| compound | space group | method | remark | formation energy from the elements [eV per atom] |
|---|---|---|---|---|
| rhombohedral PtSe<sub>6</sub>Sn<sub>2</sub> | R-3, no. 148 | mBEEF | doubtful: it includes the strain energy of another functional's geometry | -0.32 |
| monoclinic Nb<sub>4</sub>S<sub>7</sub>Se | Cm, no. 8 | DFT (r2SCAN) | doubtful: it includes the strain energy of another functional's geometry | -1.19 |
| GaInS2 | R-3m | MACE-MPA-0 (machine-learned potential) | - | -0.42 |
| monoclinic CaGa<sub>2</sub>S<sub>2</sub>Te<sub>2</sub> | C2, no. 5 | PET-OMAD-S+D3(BJ) (machine-learned potential) | - | -0.88 |